{"compound": "CdZnSi₂As₄", "space_group": "P222₁, #17", "method": "a calculation of effective masses (r²SCAN on HSE06's structure, without spin-orbit coupling)", "average hole effective mass [m_e]": 0.34, "electron DOS mass [m_e]": 0.09, "lightest principal electron mass [m_e]": 0.09, "maximum directional electron effective mass [m_e]": 0.10, "splitting between the lowest and next conduction bands at the conduction band minimum [eV]": 0.17, "density of states effective mass of holes m_dh [m_e]": 0.35}
{"compound": "BiSbI₂", "space_group": "C2/m, #12", "method": "r²SCAN+D4, averaged at 300 K", "average hole effective mass [m_e]": 0.74}
{"compound": "YInS₂", "space_group": "R3̄m, #166", "method": "r²SCAN+rVV10, averaged at 300 K", "average hole effective mass [m_e]": 0.32}
{"compound": "ilmenite-type MgGeO₃", "space_group": "R3̄, #148", "method": "r²SCAN, averaged at 300 K", "average hole effective mass [m_e]": 3.39}
{"compound": "InNbO₃", "space_group": "R3̄, #148", "method": "r²SCAN+rVV10, averaged at 300 K", "average hole effective mass [m_e]": 0.60}
{"compound": "Li₂ZnO₂", "space_group": "P4̄m2, #115", "method": "a calculation of effective masses (r²SCAN on HSE06's structure, without spin-orbit coupling)", "average hole effective mass [m_e]": 1.66, "electron DOS mass [m_e]": 0.49, "lightest principal electron mass [m_e]": 0.50, "maximum directional electron effective mass [m_e]": 0.51, "splitting between the lowest and next conduction bands at the conduction band minimum [eV]": 2.51, "density of states effective mass of holes m_dh [m_e]": 3.39}
{"compound": "Bi2MgTe4", "space_group": "R-3m", "method": "r²SCAN+rVV10, averaged at 300 K", "average hole effective mass [m_e]": 0.48}
{"compound": "Sr₂SeS", "space_group": "R3̄m, #166", "method": "a calculation of effective masses (r²SCAN on HSE06's structure, without spin-orbit coupling)", "average hole effective mass [m_e]": 0.90, "electron DOS mass [m_e]": 1.02, "lightest principal electron mass [m_e]": 0.41, "maximum directional electron effective mass [m_e]": 0.42, "splitting between the lowest and next conduction bands at the conduction band minimum [eV]": 2.75, "density of states effective mass of holes m_dh [m_e]": 1.45}
{"compound": "Ag₃CuS₂", "space_group": "Pmmn, #59", "method": "r²SCAN, averaged at 300 K", "average hole effective mass [m_e]": 0.569}
{"compound": "SrMg₅As₄", "space_group": "P2/m, #10", "method": "r²SCAN+rVV10, without spin-orbit coupling, averaged at 300 K", "average hole effective mass [m_e]": 0.71}
{"compound": "Ca4GeS5", "space_group": "I4/mmm", "method": "a calculation of effective masses (r²SCAN on HSE06's structure, without spin-orbit coupling)", "average hole effective mass [m_e]": 0.20, "electron DOS mass [m_e]": 0.94, "lightest principal electron mass [m_e]": 0.16, "splitting between the lowest and next conduction bands at the conduction band minimum [eV]": 0.47, "density of states effective mass of holes m_dh [m_e]": 0.87, "hole effective mass in the lightest direction [m_e]": 0.13}
{"compound": "KMn2AsSe", "space_group": "I4mm", "method": "r²SCAN+rVV10, averaged at 300 K", "average hole effective mass [m_e]": 0.47}
{"compound": "NaAgY₂S₄", "space_group": "R3̄m, #166", "method": "r²SCAN, averaged at 300 K", "average hole effective mass [m_e]": 1.352}
{"compound": "SnGeO₄", "space_group": "I4̄, #82", "method": "a calculation of effective masses (r²SCAN on HSE06's structure, without spin-orbit coupling)", "average hole effective mass [m_e]": 10.19, "electron DOS mass [m_e]": 0.51, "lightest principal electron mass [m_e]": 0.48, "maximum directional electron effective mass [m_e]": 0.54, "splitting between the lowest and next conduction bands at the conduction band minimum [eV]": 5.00, "density of states effective mass of holes m_dh [m_e]": 16.45}
{"compound": "CrSiSe₃", "space_group": "R3̄, #148", "method": "r²SCAN+rVV10, averaged at 300 K", "average hole effective mass [m_e]": 0.76}
{"compound": "CaMn2Sb2", "space_group": "P-3m1", "method": "r²SCAN, averaged at 300 K", "average hole effective mass [m_e]": 0.42}